Simulation summary

HgSTe3Zn3 [P3m1]
functional: BEEF-vdW
computed band gap Eg: 0.00 eV

C6Mn23 [Fm-3m], cadmium on the manganese site (3-fold site), 1 in 23
functional: GGA-PBEsol
remark: doubtful
lattice parameter a: 10.36 angstrom
average distance from the dopant site to its 3 nearest neighbors: 2.317 angstrom
lattice volume change on a per-atom basis: 3.311 %